At the r²SCAN+D4 level, Si_P (site 3 of 4) in ordered InP0.5As0.5 (space group P3m1, No. 156) (1 in every 12 substituted) shows a ΔE_sub of 1.87 eV.
At the r²SCAN level, Rh_Cu in stannite Cu2ZnSiTe4 (space group I-42m, No. 121) (1 in every 10 substituted) (remark: doubtful) shows a ΔE_sub of 1.23 eV.
According to GGA-PBEsol, Cd_In in SrPtIn (space group P31m, No. 157) (1 in every 9 substituted) has a ΔE_sub of 0.31 eV.
At the r²SCAN+SOC level, Au_W in WGe2 (tungsten digermanide) (space group I4/mmm, No. 139) (1 in every 9 substituted) shows a ΔE_sub of 2.35 eV.
At the r²SCAN+D3(BJ) level, Ga_Pt (next to 6 S) in ordered SnPtS2.5Se1.5 (space group P3m1, No. 156) (1 in every 6 substituted) shows a ΔE_sub of -0.22 eV.
At the r²SCAN level, Sc substituting for Pu in PuPd5Al2 (space group C2/m) (1 in 4) (remark: doubtful: it includes the strain energy of another functional's geometry) shows a ΔE_sub of -0.53 eV.
According to HSE, Ti_Ca in Ca2ScRh7P3 (space group I-4m2, No. 119) (1 in every 4 substituted) has a ΔE_sub of 0.60 eV.
According to GGA-PBEsol, Cd_Mn (4-fold site) in CuMn5S8 (space group I-4m2, No. 119) (1 in every 10 substituted) has a ΔE_sub of 0.48 eV.
At the GGA-PBEsol level, K_Ba (10-fold site) in BaHBr2 (space group P2/m, No. 10) (1 in every 8 substituted) shows a ΔE_sub of 4.18 eV.
According to GGA-PBEsol, P_O in rhombohedral barium bismuthate (space group R-3, No. 148) (1 in every 18 substituted) has a ΔE_sub of 4.73 eV.
At the LDA level, Ti_In in chalcopyrite copper indium telluride (1 in every 10 substituted) (remark: doubtful: it includes the strain energy of another functional's geometry) shows a ΔE_sub of 0.27 eV.
According to PBEsol+D3, S_P in ordered Ba0.5Sr0.5AgP (space group P-3m1, No. 164) (1 in every 8 substituted) (remark: doubtful: it includes the strain energy of another functional's geometry) has a ΔE_sub of -0.65 eV.